DFT results

1. intermetallic BaLaPt4 (space group F-43m): r2SCAN formation energy per atom -1.0 eV atom⁻¹
2. zirconium tantalum carbide (Zr2TaC3) (space group Immm): r2SCAN ρ 8.97 g/cc, energy relative to competing phases 10 meV/atom, cohesive energy E_c 7.94 eV atom⁻¹, Fermi-level density of states 0.22 per eV per atom